## intermetallic Ta6IrPd (I4/mmm)
PET-OMat-S (machine-learned potential) results
elastic constant C44: 72.70 GPa
Poisson's ratio (Hill average): 0.374
longitudinal speed of sound in a polycrystal: 4.124 km/s
transverse speed of sound in a polycrystal: 1.851 km/s
elastic Debye temperature: 240.0 K